When aqueous-phase [Ni(C6H5O3)(H2O)4]+ (octahedral, triplet, ligand bound by 1 carbonyl O and 1 phenolic O; ligand, in any protonation state: maltolate) is calculated with B3LYP-D4/C-PCM with no outer waters, the bond length from Ni to the ligand's phenolic O is 2.015 Å, the bond length from Ni to the ligand's carbonyl O is 2.047 Å, the shortest Ni–O(aqua) bond length is 2.105 angstrom and the maximum Ni–O(water) bond length is 2.125 angstrom. When the gas-phase reaction TaF2 → TaF + F is calculated with r²SCAN-D4//PBE0-D3(BJ) (remark: a ground state's spin is unsure; spin-orbit coupling is treated only roughly; the program warned about an electronic state), the enthalpy of bond dissociation at 298 K is 688.4 kJ mol⁻¹. We ran HSE06 on r²SCAN geometries on an O atom (bonded to 4 In at 2.10 to 2.36 Å) in In-Ga-Zn oxide (amorphous, 10:1:1 metal atomic ratio) (defect-free, quenched sample 3) (remark: such values missed their lab check; a learned potential made the glass) and found that its C_Q (e²qQ/h) of ¹⁷O is -2.39 MHz. When the gas-phase dissociative electron attachment e⁻ + IrCp(N2) → Ir(N2)⁻ + Cp is calculated with ωB97M-V//ωB97X-D3(BJ) (remark: not checked against measurements; far from the other functionals; a ground state's spin is unsure), the 0 K thermochemical threshold energy is 2.71 eV. When (3-aminopropyl)triethoxysilane adsorbed on clean (110) surface of tungsten (1.13 nm² cell, gas at 10 Pa) is calculated with transition-state theory on rev-vdW-DF2//r²SCAN+rVV10 (remark: this method missed its lab check on desorption), the log10 of the equilibrium site occupancy (fraction of sites) by the intact molecule at 250 °C, neglecting reactions is 0.0. When interstitial Pt in 4H-SiC (P63mc) (net spin 1 μB at charge +1 and 0 μB at charge 0) is calculated with HSE06 hybrid DFT (remark: such energies were too low in their lab check), the vertical emission energy for radiative capture of an electron by the defect in charge state +1 is 1.43 eV, the vertical optical transition energy for electron ionization at q = 0 is 2.52 eV, the E_em for hole capture at q = 0 (vertical, if radiative) is 0.62 eV and the Franck-Condon photoionization energy for hole release from charge +1 is 1.71 eV. When an In atom (bonded to 5 O; 3.73 Å from the defect) at interstitial H (charge -1; as H on metal; nearest metals Zn at 1.6 Å, In at 2.0 Å, Zn at 3.2 Å, Zn at 3.3 Å and In at 3.7 Å) in amorphous InGaZnO4 of low density (5.53 g/cm³) is calculated with LAK on r²SCAN geometries (remark: such values missed their lab check, which had only other elements; a learned potential made the glass; usually not the lowest form at this charge), the ¹¹⁵In NMR quadrupolar coupling parameter C_Q is 168 MHz. When the surface reaction HI* + O* → OH* + I* on the Rh(111) surface is calculated with rev-vdW-DF2 (remark: this method missed its lab check; a lower minimum lies just before the saddle; the top lies below the separated reactants or products), the activation energy relative to the separately adsorbed reactants is -0.06 eV.